With r²SCAN+rVV10, we obtain for BF3 [P21/c, monoclinic] an E_f of -3.02 eV atom⁻¹.